DFT results

formula & space group & case & functional & result \\
\hline
CaSiF6 & R-3 & - & r2SCAN+U, scaled to measurement & energy of Mn²⁺'s emission from r2SCAN+U 2.38 eV \\
Zn4PoTe2Se & I-4 & - & HSE06+D3 & magnetic moment 0.00 μB/atom \\
Lu$_2$TaS$_6$ & P$\bar{3}$1m, #162 & - & r2SCAN+D4 & magnetic moment 0.00 μB/atom \\
Ho$_2$Ni$_2$Pb & Cmmm, #65 & (010) face, NSP calculation & DFT (r2SCAN) & work function 4.58 eV \\